Computed values

crystal & space group & system & method & remark & result \\
\hline
gas-phase reaction Hf(CH3O)3Cp + cyclo[NHSiH2NHSiH2] → Hf(cyclo[NSiH2NHSiH2])(CH3O)2Cp + CH3OH & - & second reactant: a molecular model of a silazane ring of two Si; surface modeled: silicon nitride & ωB97X-D3(BJ) & a structure keeps a stray imaginary mode & activation entropy ΔS‡ at 298 K and 1 bar for the singlet pathway from isolated reactants -207.5 J/(mol K); ΔZPVE from the separated reactants to the singlet TS 0.1 kJ/mol \\
aqueous cleavage of the Si-O bond of Si(OH)2-O in the ring Si(OH)2O(Si(OH)2O) (a cluster model of strained SiO2) by H3PO4 & - & 3 further explicit waters, etchant at 1 mol/L, associative path & ωB97M-V/SMD//B3LYP-D4 & this method missed its lab check & Gibbs free energy barrier at 25 °C (largest rise from the reactants or any preceding minimum) 19.7 kJ/mol; per-bond log10 TST rate (rate in s⁻¹) for 1 M etchant at T = 25 °C 9.3; log10 of the dilute-limit bimolecular TST rate constant per bond in M⁻¹ s⁻¹ at 25 °C 9.3 \\
h-BN & P6$_{3}$/mmc, hexagonal & H$_\text{i}$ defect, at the measured lattice, charge -1, C3v symmetry & HSE & - & H–B bond length at the defect 1.204 angstrom \\
dehydrated a-SiO$_{2}$ surface carrying free OH groups (1.4 per nm²) alongside strained, exposed Si atoms & - & Al atom (in AlCl2; bonded to 2 Cl, and to 2 O of the surface) of reacted AlCl3 (split into AlCl2 (on O) and Cl (on Si)), coverage 0.69 per nm² & r2SCAN+rVV10 & one small patch, and a learned potential made the glass; the surface is metastable, as it has a lower form; other products may be lower & minimum bond distance r$_{min}$(Al–Cl) 2.11 angstrom; largest bond length d(Al–Cl) 2.12 angstrom; shortest adsorbate–surface Al–O distance 1.73 angstrom; maximum Al–O bond distance to the substrate 1.93 angstrom; height relative to the topmost heavy atom of the surface before adsorption -0.2 angstrom \\
Rh$_{3}$La & P6$_{3}$/mmc, hexagonal & r2SCAN structure & r2SCAN + spin-orbit coupling & - & (ρ₀λ)_a, constant mean free path 13.0 ×10⁻¹⁶ Ω m²; ρλ along the c axis at constant λ 17.2 ×10⁻¹⁶ Ω m²; resistivity scaling figure of merit ρλ (constant-λ approximation, from orientation-averaged σ) 14.2 ×10⁻¹⁶ Ω m² \\
adsorbate-free Si(001)-(2x1) & - & band of the Ge-Si stretch of SiH2 bonded to C and Ge (one mode per cell) at the reacting site after the step SiH3CH3(g) → SiH2CH3* + H* (at neighbouring atoms of two dimers in one row (bare Si and bare Ge)), 2.4 nm² cell & GGA-PBEsol & the product may have lower forms & harmonic wavenumber 339 cm-1 \\
amorphous 1:1:2 indium-gallium-zinc oxide & - & Zn atom (bonded to 4 O at 1.89 to 2.01 Å), defect-free, quenched sample 3 & r2SCAN with semicore states & such values missed their lab check; a learned potential made the glass & C_Q (e²qQ/h) of ⁶⁷Zn 19.1 MHz \\
hydroxylated monoclinic HfO2(-111), with 2.3 terminal OH and 2.3 bridging OH per nm² & - & Hf atom (in HfI2; bonded to 2 I, and to 3 O of the surface) of the adsorbed product of the step O-H* + O-HfI3* → (O)2HfI2* + HI (earlier: HfI4 binds at O-H and loses I as HI), coverage 0.76 per nm² & r2SCAN ΔSCF on r2SCAN+rVV10 geometries & its lab check passed, but had no case like this; the product may have lower forms; less sure for a transition metal in a compound & ΔE$_{B}$(Hf 4f7/2) relative to the substrate line -0.26 eV; initial-state contribution to the Hf 4f7/2 core-level shift relative to the substrate peak -0.19 eV; Hf 4f7/2 final-state shift vs. the substrate line -0.07 eV \\
β-Si3N4 & P63/m & vacancy of N, charge 0, spin 1/2, on the N site with 3 Si at a mean 1.73 Å, about Cs symmetry, nucleus: N with 3 Si at 1.73 to 1.76 Å, 4.25 Å from the atom with the most spin, mean of 2 alike & HSE & - & isotropic hyperfine parameter A$_{iso}$ of ¹⁴N 7.20 MHz; axial part b of the ¹⁴N hyperfine interaction (A∥ = a$_{iso}$ + 2b) 1.01 MHz; quadrupolar coupling constant C$_{Q}$ for nitrogen-14 -2.41 MHz; quadrupole asymmetry parameter 0.17; spin density integrated over the atom's Voronoi cell 0.021 electrons; N$_{s}$↑ − N$_{s}$↓ in the atom's PAW sphere 0.002 electrons \\
amorphous 2:1:1 indium-gallium-zinc oxide & - & O atom (bonded to 1 In and 2 Ga at 1.87 to 2.15 Å), defect-free, quenched sample 7 & HSE06 on r2SCAN geometries & such values missed their lab check; a learned potential made the glass & ¹⁷O quadrupolar coupling constant C_Q 6.31 MHz \\
gaseous CrOBr3⁺ & - & singlet, cation of: tribromooxochromium & ωB97X-D3(BJ) & a ground state's spin is unsure & Hirshfeld charge of the chromium atom 0.61 e; Hirshfeld charge of the oxygen atom -0.10 e; Hirshfeld net atomic charge on each bromine 0.17 e \\
amorphous InGaZnO4 & - & O atom (bonded to 1 In, 1 Ga and 1 Zn; 3.55 Å from the defect) at interstitial H (charge -1; as a hydroxyl; nearest metals Ga at 2.4 Å, Ga at 2.4 Å, Zn at 2.6 Å, Zn at 3.1 Å and Zn at 3.1 Å) & r²SCAN & such values missed their lab check; a learned potential made the glass; metals trap two of the electrons, and in HSE06 such forms are almost never as stable as charge +1; includes a lasting rearrangement of the glass; the sign means little, as η is near 1 & ¹⁷O quadrupolar coupling constant C_Q -2.96 MHz; η (EFG) 0.99 \\
CoSi & P2$_{1}$3, cubic & freestanding 0.44 nm thick membrane with (100) surface orientation, made, 8 atomic layers, both faces Co/Si-terminated and cut 1.32 Å above the next Co/Si layer, 300 K, current along the less conductive in-plane <100> axis & PBEsol on rescaled r2SCAN geometries & not checked against measurements; functionals differ widely on its moments & ballistic conductance normalised to width 3.20 G₀/nm; conductance per unit cross-section in the ballistic limit 0.566 ×10¹⁵ S/m²; Sharvin conductance per unit area relative to the bulk value 7.48; bulk-normalized conductivity (CRTA, same τ as bulk) 8.18; majority-spin fraction of the ballistic conductance 45 % \\
indium zinc oxide (amorphous, 5 In per 1 Zn) & - & O atom (bonded to 5 In; to 4 In without the defect; 3.05 Å from the defect) at an O vacancy (charge +2; the missing O was bonded to 3 In and 1 Zn; nearest metals Zn at 2.5 Å, In at 2.6 Å, In at 2.7 Å, In at 2.7 Å and In at 3.0 Å) & LAK on r2SCAN geometries & such values missed their lab check; a learned potential made the glass & ¹⁷O quadrupolar coupling constant C_Q 2.10 MHz \\
atomic F adsorbed on Ir(211) & - & - & RPBE//rev-vdW-DF2 & the same calculation in rev-vdW-DF2 missed its lab check on binding energies & harmonic Gibbs free energy of adsorption at 10 Pa and 200 °C -2.78 eV; harmonic Gibbs free energy of adsorption at 10 Pa and 300 °C -2.58 eV; harmonic Gibbs free energy of adsorption at 10 Pa and 400 °C -2.37 eV \\
beta-Ga$_{2}$O$_{3}$ & - & V$_\text{O}$–F$_\text{O}$ center, in the lowest form on its migration path & r²SCAN & the pair may not be bound; a rival form or path lies close; not checked against measurements & lowest eigenvalue of the elastic dipole tensor in charge state +3, with the Fermi level at the VBM (positive for lattice expansion) 3.4 eV; middle eigenvalue of the elastic dipole tensor, charge state +3, E$_{F}$ at the valence band maximum (positive for lattice expansion) 8.9 eV; P$_{1}$ in the +3 charge state for E$_{F}$ = E$_{v}$ (elastic dipole principal values ordered P$_{1}$ ≥ P$_{2}$ ≥ P$_{3}$, positive for dilatation of the crystal) 13.6 eV \\
bare Ru(0001) & - & ordered monolayer of the alkyne C8H6 (R-C≡CH → RCC* + ½ H2, R = phenyl), 3.97 molecules per nm², 2 per cell & BEEF-vdW on rev-vdW-DF2 geometries & not checked against measurements & average reaction energy per adsorbate (uncoated surface and gas as reference, negative = favourable) -2.24 eV; work function of the bare surface 5.24 eV \\
normal Si-Si bond near the interface between SiO$_{2}$ and Si$_{0.75}$Ge$_{0.25}$(001) strained to the Si lattice constant & - & 1.6 Å into the Si0.75Ge0.25 from interface 1, at a site bonded to 1 O + 3 Si & HSE & one site in one model; shallow levels aren't counted & defect charge q stable over the whole Si$_{0.75}$Ge$_{0.25}$ bandgap 0.00 e \\
single Pd atom adsorbed on Mo(110) & - & - & r2SCAN+rVV10 & - & adatom–Mo bond length (shortest) at the lowest-barrier diffusion transition state 2.50 angstrom; elevation above the unadsorbed surface's outermost atom at the activated state of the easiest hop 2.02 angstrom; Bader charge at the saddle point for the most favorable hop -0.51 e; abs(m$_{s}$) of the adatom from Hirshfeld partitioning, saddle point of the lowest-barrier hop 0.00 μB \\
first transition state in the aqueous cleavage of the Si-O bond of SiH(OH)2-OSiH3 (a cluster model of hydrogen silsesquioxane) by HF2⁻ & - & 3 further explicit waters, etchant at 1 mol/L, associative path; at this point: Si-F forms & B3LYP-D4/C-PCM & - & d(Si–O) for the bond to the leaving group 1.693 angstrom; absolute value of the imaginary frequency 97 cm-1; d(Si–F) of the forming bond 2.131 angstrom; angle of the bond being formed to the leaving-group bond 176 degrees \\
V_O + 2 F near the a-SiO$_{2}$/a-InGaZnO$_{4}$ interface & - & 3.1 Å into the amorphous InGaZnO4 from interface 2 & HISS & one site in one model; a lower structure may be missing; not checked against measurements & binding energy of 2 F relative to free atoms (positive = bound), with the Fermi level at the valence band maximum of amorphous InGaZnO$_{4}$ 3.57 eV; E$_{bind}$(2 F) referenced to free atoms, positive for binding, at E$_{F}$ = midgap of a-InGaZnO$_{4}$ 7.12 eV \\
neutral Si atom interacting with a neutral S atom in vacuum & - & lowest electronic state found, relative to the separate atoms & scalar-relativistic PBE0 & not checked against measurements & V(r = 0.4 Å) 1098.7 eV; V(r = 0.45 Å) 806.7 eV; V(r = 0.5 Å) 594.2 eV; V(r = 0.6 Å) 340.2 eV; V(r = 0.7 Å) 208.6 eV; V(r = 0.8 Å) 135.0 eV \\
alpha-Al$_{2}$O$_{3}$ & R$\bar{3}$c, rhombohedral & Ru$_\text{i}$ defect, net spin 1 μB at charge +3 and 0 μB at charge +2, in a metastable form at charge +2 & r²SCAN & such energies were too low in their lab check & vertical transition energy for radiative electron capture, initial charge state +3 4.42 eV; vertical defect-to-conduction-band transition energy, initial charge +2 6.50 eV; vertical emission energy for radiative hole capture at charge state +2 0.65 eV; vertical photoionisation energy for hole release from charge state +3 2.73 eV \\
indium gallium oxide (amorphous, 2 In per 1 Ga) & - & O atom (bonded to 2 In and 1 Ga; 1.62 Å from the defect) at interstitial H (charge -1; as a hydroxyl; nearest metals In at 2.4 Å, In at 2.6 Å, In at 2.7 Å, In at 2.8 Å and Ga at 3.1 Å) & r²SCAN & such values missed their lab check; a learned potential made the glass; metals trap two of the electrons, and in HSE06 such forms are almost never as stable as charge +1 & ¹⁷O quadrupolar coupling constant C_Q -2.94 MHz; η (EFG) 0.36 \\
gaseous WF5(NHMe)⁺ & - & doublet, cation of: pentafluoro(methylamido)tungsten & ωB97X-D3(BJ) & the ion is at best metastable & zero-point energy E$_{ZP}$ 1.783 eV \\
the gas-phase silylation MoO2Br2 + SiH2Cl2 → MoO2(SiHCl2)Br + HBr & - & - & transition-state theory with Eckart tunneling on ωB97M-V//ωB97X-D3(BJ) & not checked against measurements & log₁₀ reaction probability per collision (100 °C, high-pressure limit) -28.5; log₁₀ reaction probability per collision (200 °C, high-pressure limit) -23.6; log₁₀ reaction probability per collision (300 °C, high-pressure limit) -20.3; log₁₀ reaction probability per collision (400 °C, high-pressure limit) -18.0 \\
interface of fcc Cu(111) with overlying Os$_{2}$Al$_{3}$-type Ru$_{2}$Al$_{3}$(110) & - & listed from the bottom up, matched at 12:2 surface cells, strained by up to 2.6%, each crystal's close-packed rows turned from the last one's by 11° & PBEsol + Landauer transport & the same calculation in r2SCAN missed its lab check on sharp joins of pure metals; an idealized interface & Sharvin-corrected specific resistance 1.63 fΩ m²; ⟨R⟩ for electrons impinging from the bottom Cu lead 70.6 %; mean electron reflection probability, upper Ru$_{2}$Al$_{3}$ side 36.1 %; Landauer–Büttiker conductance per unit area 0.3281 ×10¹⁵ S/m² \\
the gas-phase dissociative electron attachment e⁻ + HfOBr → HfBr + O⁻ & - & - & PBE0-D3(BJ)//ωB97X-D3(BJ) & not checked against measurements & reaction threshold energy from thermochemistry at 0 K 6.22 eV \\
cubic BAs & F$\bar{4}$3m, cubic & H$_\text{i}$–V$_\text{As}$ center, in its lowest form at each charge & r²SCAN & not checked against measurements & relaxation volume of the defect with charge +1, electron chemical potential at the VBM 3.1 Å3; charge-state +1 relaxation volume, Fermi level pinned to the conduction band edge 2.0 Å3; gradient of formation energy against tensile biaxial strain, (001) plane, charge +1, p-type limit (E$_{F}$ at VBM) -42 meV/%; rate of change of the formation energy with uniaxial-stress tensile strain along [110], q = +1, Fermi energy at the valence band edge, lowest value over orientations -32 meV/%; formation energy change per unit tensile strain under [110] uniaxial stress, highest value over orientations, q = +1, E$_{F}$ at the valence band maximum -9 meV/% \\
gaseous MoF5(NHMe)⁻ & - & doublet, anion of: pentafluoro(methylamido)molybdenum & ωB97X-D3(BJ) & - & min. Mo-F distance (centre to ligand) 1.878 angstrom; center-to-ligand d$_{max}$(Mo–F) 1.952 angstrom; molybdenum–nitrogen distance 1.929 angstrom; F-Mo-F bond angle (min.) 85 degrees; maximum F-Mo-F angle 176 degrees; smallest ∠(F–Mo–N) 86 degrees \\
bare (110) face of tungsten & - & reaction [C6H13S]* + Hf(NMe2)4 → NMe2* + [C6H13S]Hf(NMe2)3 (Hf(NMe2)4 = tetrakis(dimethylamido)hafnium) at a full inhibitor layer of hexanethiol (bound by HexSH → C6H13S* + ½ H2; 6.1 per nm²), 1.48 nm² cell & r2SCAN+rVV10 & not checked against measurements; from a constrained structure, not a true saddle & E$_{TS}$ relative to the separated reactants 10.88 eV; E$_{a}$ from the adsorbed state 11.32 eV \\
fluorite-type CoSi2 & Fm-3m & Mn on Co's site & GGA-PBEsol & not checked against measurements & change in defect formation energy at -1.5% volumetric strain under hydrostatic deformation 58 meV; change in defect formation energy at +1.5% volumetric strain under hydrostatic deformation -58 meV; formation energy relative to the unstrained crystal at -2% biaxial strain in the (001) plane 32 meV; formation energy relative to the unstrained crystal at +2% biaxial strain in the (001) plane -79 meV; change in defect formation energy at -1% strain under uniaxial stress along [100] 7 meV; change in defect formation energy at +1% strain under uniaxial stress along [100] -12 meV \\